Simulation summary

| crystal | space group | functional | theoretical smallest direct band-gap energy E_g,dir [eV] | bandgap calculated with spin–orbit coupling (SOC) [eV] |
|---|---|---|---|---|
| C10H12N2 | P21/c | HSE06 | 5.03 | 5.03 |